| compound | space group | case | functional | vacuum work function [eV] |
|---|---|---|---|---|
| Pt2AgZn2 | P4/mbm | (101) surface, 10.5 Å film | GGA-PBEsol | 4.59 |